Computed values

Formula, Space group, System, Theory, Remark, Result
Ru-In compound RuIn3, -, "(100)-oriented film, film thickness ~7 Å", HSE, doubtful: this k-mesh is coarse for a metal, work function 4.0 eV
Mo-Ni compound MoNi5, P-62m, "(10-10) face, 3.8 Å thin film", HSE, doubtful: it includes the strain energy of another functional's geometry, surface energy 2.5 J/m2
Sr-Mg-In-Al compound SrMgIn2Al, I-4m2, "Cd dopant on a Mg site, substituted fraction x = 1/5", r²SCAN, -, density of states within about 0.4 eV of the Fermi level 0.242 states/eV per atom
Ti3Ir2Ge3, P-62m, "(10-10) surface, 18.3 Å film", HSE, -, calculated band gap 0.0 eV